{"formula": "Ti2BaGe2Te3", "sg": "Cmcm, No. 63", "case": "spin-orbit: if heavy", "xc": "the Boltzmann equation for a metal (on r2SCAN's electron-phonon coupling, with PBEsol's spin-orbit correction)", "phonon-limited electrical resistivity at 300 K (r2SCAN, including any spin-orbit correction) [uOhm cm]": 32.11, "phonon-limited resistivity along the most conductive direction at 300 K [uOhm cm]": 20.12, "ratio of the largest to the smallest principal resistivity": 51.65, "electron MFP at 300 K (r²SCAN, incl. SOC correction if any) [nm]": 14.6, "τ_Drude (300 K, r2SCAN, SOC-corrected where applicable) [fs]": 27.9, "electrical resistivity of a square nanowire 8 nm wide at 300 K (r2SCAN, with any SOC correction) [uOhm cm]": 31.0}
{"formula": "InTi2C", "sg": "P63/mmc, No. 194", "case": "spin-orbit: if heavy", "xc": "phonons alone in r2SCAN, at 300 K", "phonon-limited electrical resistivity at 300 K (r2SCAN, including any spin-orbit correction) [uOhm cm]": 11.77, "electron MFP at 300 K (r²SCAN, incl. SOC correction if any) [nm]": 18.3}
{"formula": "Al4NiCaGe2", "sg": "R-3m, No. 166", "case": "spin-orbit: if heavy", "xc": "phonons alone in r2SCAN, at 300 K", "phonon-limited electrical resistivity at 300 K (r2SCAN, including any spin-orbit correction) [uOhm cm]": 26.94, "electron MFP at 300 K (r²SCAN, incl. SOC correction if any) [nm]": 7.6}
{"formula": "Na2Sr2N", "sg": "P-3m1", "case": "spin-orbit: if heavy", "xc": "phonons alone in r2SCAN, at 300 K", "phonon-limited electrical resistivity at 300 K (r2SCAN, including any spin-orbit correction) [uOhm cm]": 8.68, "electron MFP at 300 K (r²SCAN, incl. SOC correction if any) [nm]": 27.6}
{"formula": "Rh2KAs2", "sg": "I4/mmm, No. 139", "case": "spin-orbit: if heavy", "xc": "phonons alone in r2SCAN, at 300 K", "phonon-limited electrical resistivity at 300 K (r2SCAN, including any spin-orbit correction) [uOhm cm]": 23.94, "electron MFP at 300 K (r²SCAN, incl. SOC correction if any) [nm]": 11.0}
{"formula": "ZrHf2B4N", "sg": "R-3m, No. 166", "case": "spin-orbit: if heavy", "xc": "the Boltzmann equation for a metal (on r2SCAN's electron-phonon coupling, with PBEsol's spin-orbit correction)", "phonon-limited electrical resistivity at 300 K (r2SCAN, including any spin-orbit correction) [uOhm cm]": 12.59, "phonon-limited resistivity along the most conductive direction at 300 K [uOhm cm]": 12.55, "ratio of the largest to the smallest principal resistivity": 1.01, "electron MFP at 300 K (r²SCAN, incl. SOC correction if any) [nm]": 13.5, "τ_Drude (300 K, r2SCAN, SOC-corrected where applicable) [fs]": 15.4, "electrical resistivity of a square nanowire 8 nm wide at 300 K (r2SCAN, with any SOC correction) [uOhm cm]": 32.2}
{"formula": "Pd8YCa7", "sg": "Pm-3m, No. 221", "case": "spin-orbit: if heavy", "xc": "phonons alone in r2SCAN, at 300 K", "phonon-limited electrical resistivity at 300 K (r2SCAN, including any spin-orbit correction) [uOhm cm]": 8.22, "electron MFP at 300 K (r²SCAN, incl. SOC correction if any) [nm]": 28.5}
{"formula": "Ga2Sr", "sg": "P6/mmm, No. 191", "case": "spin-orbit: if heavy", "xc": "phonons alone in r2SCAN, at 300 K", "phonon-limited electrical resistivity at 300 K (r2SCAN, including any spin-orbit correction) [uOhm cm]": 27.58, "electron MFP at 300 K (r²SCAN, incl. SOC correction if any) [nm]": 8.2}
{"formula": "Mg2Sc3N4", "sg": "R-3m", "case": "spin-orbit: if heavy", "xc": "phonons alone in r2SCAN, at 300 K", "phonon-limited electrical resistivity at 300 K (r2SCAN, including any spin-orbit correction) [uOhm cm]": 48.15, "electron MFP at 300 K (r²SCAN, incl. SOC correction if any) [nm]": 12.5}
{"formula": "Ga5Y3Si", "sg": "P-62m, No. 189", "case": "spin-orbit: if heavy", "xc": "phonons alone in r2SCAN, at 300 K", "phonon-limited electrical resistivity at 300 K (r2SCAN, including any spin-orbit correction) [uOhm cm]": 32.65, "electron MFP at 300 K (r²SCAN, incl. SOC correction if any) [nm]": 5.7}
{"formula": "CdZr2C", "sg": "R-3m, No. 166", "case": "spin-orbit: if heavy", "xc": "phonons alone in r2SCAN, at 300 K", "phonon-limited electrical resistivity at 300 K (r2SCAN, including any spin-orbit correction) [uOhm cm]": 34.07, "electron MFP at 300 K (r²SCAN, incl. SOC correction if any) [nm]": 6.8}
{"formula": "TcW2Ti", "sg": "F-43m, No. 216", "case": "spin-orbit: if heavy", "xc": "the Boltzmann equation for a metal (on r2SCAN's electron-phonon coupling, with PBEsol's spin-orbit correction)", "phonon-limited electrical resistivity at 300 K (r2SCAN, including any spin-orbit correction) [uOhm cm]": 7.36, "r2SCAN electron-phonon resistivity at 300 K in the lowest-resistivity direction, including any SOC correction [uOhm cm]": 7.36, "ratio of worst-direction to best-direction resistivity in r2SCAN, after any SOC correction": 1.00, "electron MFP at 300 K (r²SCAN, incl. SOC correction if any) [nm]": 15.5, "τ_Drude (300 K, r2SCAN, SOC-corrected where applicable) [fs]": 19.0, "electrical resistivity of a square nanowire 8 nm wide at 300 K (r2SCAN, with any SOC correction) [uOhm cm]": 22.6}